Computed values

crystal  space group  method  enthalpy of formation [eV/atom]
CsRbGeCl3Br  Amm2  PET-OMAD-S (machine-learned potential)  -1.52
La2PbI2  P-3m1  rVV10  -1.34